DFT results

amorphous SiO2 with 4.1 OH per nm², MoO2Cl2 adsorbed on a full inhibitor layer of trimethoxy(propyl)silane (bound by Si(nPr)(OMe)3 + H* → SiC5H13O2* + CH4O; 2.8 per nm²), 1.45 nm² cell, gas at 10 Pa by transition-state theory on optB88-vdW//r2SCAN+rVV10 (remark: not checked against measurements; one patch of a glass that a learned potential made; the slab has a lower form; with estimated vibrations) → base-10 logarithm of the equilibrium fractional coverage of the intact adsorbate at 400 °C, without reactions -9.6